{"compound": "tetragonal Sr₄Rh₂Au₂CN", "space_group": "I4/mmm", "method": "DFT-LDA", "computed E_g [eV]": 0.0}
{"compound": "Zr3Fe2Au", "space_group": "P4/mmm", "method": "MACE-MPA-0 (machine-learned potential)", "remark": "without LO-TO splitting", "highest Γ-point phonon frequency [cm⁻¹]": 203}
{"compound": "orthorhombic Au₃CuGa₂(0 1 0)", "space_group": "Pmmn", "system": "10.7 Å film", "method": "GAM", "remark": "doubtful", "workfunction [eV]": 4.3}
{"compound": "monoclinic In₂TeSe", "space_group": "Cm", "system": "nanosheet, 2 layers", "method": "HSE06+D3", "electron effective mass m* [m₀]": 0.35}
{"compound": "monoclinic V₂Co₃", "space_group": "P2₁/m", "method": "PET-OMat-S (machine-learned potential)", "atomic volume [Å^3/atom]": 12}
{"compound": "Pd2CuIn", "space_group": "I4/mmm", "method": "r²SCAN", "computed E_g [eV]": 0.0}
{"compound": "hexagonal Ti₃Ir₂NiAl₃", "space_group": "P-62m", "system": "point defect Sn_Al, 1 in 9", "method": "r²SCAN", "ΔE_sub [eV]": 0.7}
{"compound": "hexagonal YVN₂", "space_group": "P6₃/mmc", "system": "point defect Y_V⁰, 32-atom cell, from the pure elements", "method": "DFT-LDA", "remark": "doubtful: it includes the strain energy of another functional's geometry", "ΔE_f [eV]": -0.2}